Computed values

Within r²SCAN+rVV10, Cl6 Rb1 Sc1 Sr1 (P-31c, No. 163) is found to have an electron effective mass of 42.00 mₑ.
HgCd4Te5 (R3m) was studied in r²SCAN+rVV10, where its electron effective mass equals 0.07 mₑ.